Simulation summary

| crystal | functional | remark | thermochemical threshold at 0 K [eV] |
|---|---|---|---|
| gas-phase ion-pair formation e⁻ + Ir(MeCp)(C2H4) → Ir(C2H4)⁺ + MeCp⁻ + e⁻ | r2SCAN-D4//ωB97X-D3(BJ) | not checked against measurements | 9.91 |
| dissociative ionization of gas-phase CuClBr by electron impact to give CuCl⁺ + Br + 2e⁻ | CCSD(T)//ωB97X-D3(BJ) | not checked against measurements | 12.14 |
| F-loss channel forming CoOF⁻ in DEA to gaseous CoOF2 | ωB97M-V//ωB97X-D3(BJ) | not checked against measurements; unsure, as CCSD(T) disagrees | -0.23 |
| gas-phase ion-pair formation e⁻ + Ga(NMe2)3 → Ga(NMe2)2⁺ + NMe2⁻ + e⁻ | ωB97M-V//ωB97X-D3(BJ) | not checked against measurements | 8.91 |
| dipolar dissociation (DD) channel e⁻ + IrO2Cl → O⁻ + [IrOCl]⁺ + e⁻ (gas phase) | B2GP-PLYP-D3(BJ)//ωB97X-D3(BJ) | not checked against measurements; spin-contaminated | 13.88 |
| gas-phase dissociative electron attachment e⁻ + Ga(vinyl)3 → Ga(vinyl)2⁻ + C2H3 | r2SCAN-D4//ωB97X-D3(BJ) | not checked against measurements | 2.19 |
| dissociative ionization of gaseous W(OH)2 to W(OH)⁺ + OH + 2e⁻ by electron impact | r2SCAN-D4//ωB97X-D3(BJ) | not checked against measurements; a ground state's spin is unsure | 12.35 |
| dissociative electron attachment to gas-phase RuOBr4 yielding O⁻ and RuBr4 | PBE0-D3(BJ)//ωB97X-D3(BJ) | not checked against measurements | 1.78 |
| gas-phase dissociative electron attachment e⁻ + InMe2(CH2SiMe3) → InMe(CH2SiMe3)⁻ + CH3 | r2SCAN-D4//ωB97X-D3(BJ) | not checked against measurements | 1.02 |
| the gas-phase dissociative ionization e⁻ + RuCpEt(CO)2 → RuCpEt(CO)⁺ + CO + 2 e⁻ | PBE0-D3(BJ)//ωB97X-D3(BJ) | not checked against measurements | 8.68 |
| F-loss channel forming WF(NH2)⁻ in DEA to gaseous WF2(NH2) | PBE0-D3(BJ)//ωB97X-D3(BJ) | not checked against measurements; a ground state's spin is unsure | 4.88 |
| polar dissociation of an isolated Cr(CO)5 molecule to Cr(CO)4⁻ and CO⁺ by electron impact | B2GP-PLYP-D3(BJ)//ωB97X-D3(BJ) | not checked against measurements; spin-contaminated | 14.12 |
| dipolar dissociation (DD) channel e⁻ + IrO2H → O⁻ + [Ir(O)H]⁺ + e⁻ (gas phase) | ωB97M-V//ωB97X-D3(BJ) | not checked against measurements; unsure, as CCSD(T) disagrees | 13.54 |
| gas-phase dissociative ionization e⁻ + WO2(NMe2) → WO(NMe2)⁺ + O + 2 e⁻ | ωB97M-V//ωB97X-D3(BJ) | not checked against measurements; a ground state's spin is unsure; spin-contaminated | 14.64 |
| the gas-phase dissociative ionization e⁻ + ZnMe(OCH2CF3) → Zn(OCH2CF3)⁺ (rearranged) + CH3 + 2 e⁻ | PBE0-D3(BJ)//ωB97X-D3(BJ) | not checked against measurements | 11.51 |
| the gas-phase dissociative electron attachment e⁻ + RuH(PF3)3 → Ru(PF3)3 + H⁻ | B2GP-PLYP-D3(BJ)//ωB97X-D3(BJ) | not checked against measurements; a ground state's spin is unsure | 2.08 |